HSE06 on r2SCAN+rVV10 geometries gives h-BN-like GaN with 33.3% In substitution on the cation sublattice, layers constrained to be planar (clamped to the wurtzite phase's (0001) plane at +3% biaxial strain, one quasi-random Ga32In16N48 cell) (remark: not checked against measurements) a total energy relative to the wurtzite-structure film of 390.9 meV per formula unit.
HSE06 on r2SCAN+rVV10 geometries predicts that h-BN-like GaN with 33.3% Sc substitution on the cation sublattice, layers constrained to be planar (clamped to the wurtzite phase's (0001) plane at +1% biaxial strain, one quasi-random Ga32Sc16N48 cell) (remark: not checked against measurements) has a total energy relative to the wurtzite-structure film of 276.3 meV per formula unit.
r²SCAN predicts that h-BN-like GaN with 16.7% Y substitution on the cation sublattice, layers constrained to be planar (clamped to the wurtzite phase's (0001) plane at +3% biaxial strain, one quasi-random Ga40Y8N48 cell) (remark: not checked against measurements) has a total energy relative to the wurtzite-structure film of 325.0 meV per formula unit.
r2SCAN+rVV10 gives h-BN-like GaN with 8.33% B substitution on the cation sublattice, layers constrained to be planar (clamped to the wurtzite phase's (0001) plane at -1% biaxial strain, one quasi-random Ga44B4N48 cell) (remark: not checked against measurements) a total energy relative to the wurtzite-structure film of 521.9 meV per formula unit.
r2SCAN+rVV10 gives h-BN-like GaN with 8.33% Sc substitution on the cation sublattice, layers constrained to be planar (clamped to the wurtzite phase's (0001) plane at +1% biaxial strain, one quasi-random Ga44Sc4N48 cell) (remark: not checked against measurements) a total energy relative to the wurtzite-structure film of 462.5 meV per formula unit.
LDA gives h-BN-like AlN with 41.7% Sc substitution on the cation sublattice, layers constrained to be planar (clamped to the wurtzite phase's (0001) plane at +1% biaxial strain, one quasi-random Al28Sc20N48 cell) (remark: not checked against measurements) a total energy relative to the wurtzite-structure film of 52.8 meV per formula unit.
LDA gives h-BN-like AlN with 16.7% In substitution on the cation sublattice, layers constrained to be planar (clamped to the wurtzite phase's (0001) plane at +2% biaxial strain, one quasi-random Al40In8N48 cell) (remark: not checked against measurements) a total energy relative to the wurtzite-structure film of 344.8 meV per formula unit.
r2SCAN+rVV10 gives layered hexagonal (held flat) ZnO with Mg on 16.7% of the cation sites (clamped to the wurtzite phase's (0001) plane at +3% biaxial strain, one quasi-random Zn40Mg8O48 cell) (remark: not checked against measurements) a total energy relative to the wurtzite-structure film of 82.6 meV per formula unit.
HSE06 on r2SCAN+rVV10 geometries gives Zn-Si co-doped h-BN-like AlN (8.33% Zn, 8.33% Si of cation sites), constrained to be planar (clamped to the wurtzite phase's (0001) plane at +3% biaxial strain, one quasi-random Al40Zn4Si4N48 cell) (remark: not checked against measurements) a total energy relative to the wurtzite-structure film of 249.5 meV per formula unit.
PBEsol gives layered hexagonal (held flat) GaN with Sc on 41.7% of the cation sites (clamped to the wurtzite phase's (0001) plane at +2% biaxial strain, one quasi-random Ga28Sc20N48 cell) (remark: not checked against measurements) a total energy relative to the wurtzite-structure film of 142.0 meV per formula unit.
LDA predicts that h-BN-like AlN with 16.7% Sc substitution on the cation sublattice, layers constrained to be planar (clamped to the wurtzite phase's (0001) plane at -3% biaxial strain, one quasi-random Al40Sc8N48 cell) (remark: not checked against measurements) has a total energy relative to the wurtzite-structure film of 552.0 meV per formula unit.
r²SCAN gives layered hexagonal (held flat) GaN with Sc on 25% of the cation sites (clamped to the wurtzite phase's (0001) plane at -3% biaxial strain, one quasi-random Ga36Sc12N48 cell) (remark: not checked against measurements) a total energy relative to the wurtzite-structure film of 545.3 meV per formula unit.
PBEsol predicts that h-BN-like GaN with 33.3% La substitution on the cation sublattice, layers constrained to be planar (clamped to the wurtzite phase's (0001) plane at +3% biaxial strain, one quasi-random Ga32La16N48 cell) (remark: not checked against measurements) has a total energy relative to the wurtzite-structure film of 254.1 meV per formula unit.
PBEsol predicts that h-BN-like Al0.67Sc0.33N with 16.7% Ga substitution on the cation sublattice, layers constrained to be planar (clamped to the wurtzite phase's (0001) plane at +2% biaxial strain, one quasi-random Al24Sc16Ga8N48 cell) (remark: not checked against measurements) has a total energy relative to the wurtzite-structure film of 121.4 meV per formula unit.
r²SCAN gives h-BN-like GaN with 8.33% La substitution on the cation sublattice, layers constrained to be planar (clamped to the wurtzite phase's (0001) plane at +3% biaxial strain, one quasi-random Ga44La4N48 cell) (remark: not checked against measurements) a total energy relative to the wurtzite-structure film of 392.5 meV per formula unit.
HSE06 on r2SCAN+rVV10 geometries gives h-BN-like Al0.75Sc0.25N with 16.7% Y substitution on the cation sublattice, layers constrained to be planar (clamped to the wurtzite phase's (0001) plane at 0% biaxial strain, one quasi-random Al28Sc12Y8N48 cell) (remark: not checked against measurements) a total energy relative to the wurtzite-structure film of 232.9 meV per formula unit.
LDA predicts that h-BN-like Al0.67Sc0.33N with 8.33% Y substitution on the cation sublattice, layers constrained to be planar (clamped to the wurtzite phase's (0001) plane at +3% biaxial strain, one quasi-random Al28Sc16Y4N48 cell) (remark: not checked against measurements) has a total energy relative to the wurtzite-structure film of 40.2 meV per formula unit.
LDA predicts that h-BN-like AlN with 16.7% Y substitution on the cation sublattice, layers constrained to be planar (clamped to the wurtzite phase's (0001) plane at -1% biaxial strain, one quasi-random Al40Y8N48 cell) (remark: not checked against measurements) has a total energy relative to the wurtzite-structure film of 435.0 meV per formula unit.
LDA gives h-BN-like Al0.75Sc0.25N with 8.33% Y substitution on the cation sublattice, layers constrained to be planar (clamped to the wurtzite phase's (0001) plane at +3% biaxial strain, one quasi-random Al32Sc12Y4N48 cell) (remark: not checked against measurements) a total energy relative to the wurtzite-structure film of 70.6 meV per formula unit.
HSE06 on r2SCAN+rVV10 geometries predicts that h-BN-like GaN with 16.7% Gd substitution on the cation sublattice, layers constrained to be planar (clamped to the wurtzite phase's (0001) plane at -2% biaxial strain, one quasi-random Ga40Gd8N48 cell) (remark: not checked against measurements) has a total energy relative to the wurtzite-structure film of 512.1 meV per formula unit.
r2SCAN+rVV10 gives h-BN-like AlN with 33.3% Lu substitution on the cation sublattice, layers constrained to be planar (clamped to the wurtzite phase's (0001) plane at +2% biaxial strain, one quasi-random Al32Lu16N48 cell) (remark: not checked against measurements) a total energy relative to the wurtzite-structure film of 203.1 meV per formula unit.
PBEsol gives h-BN-like GaN with 16.7% La substitution on the cation sublattice, layers constrained to be planar (clamped to the wurtzite phase's (0001) plane at +1% biaxial strain, one quasi-random Ga40La8N48 cell) (remark: not checked against measurements) a total energy relative to the wurtzite-structure film of 396.6 meV per formula unit.
r2SCAN+rVV10 predicts that h-BN-like Al0.67Sc0.33N with 8.33% La substitution on the cation sublattice, layers constrained to be planar (clamped to the wurtzite phase's (0001) plane at -1% biaxial strain, one quasi-random Al28Sc16La4N48 cell) (remark: not checked against measurements) has a total energy relative to the wurtzite-structure film of 367.6 meV per formula unit.
LDA predicts that AlN with the flat-layer hexagonal structure, held unbuckled (clamped to the wurtzite phase's (0001) plane at +1% biaxial strain) (remark: not checked against measurements) has a total energy relative to the wurtzite-structure film of 325.9 meV per formula unit.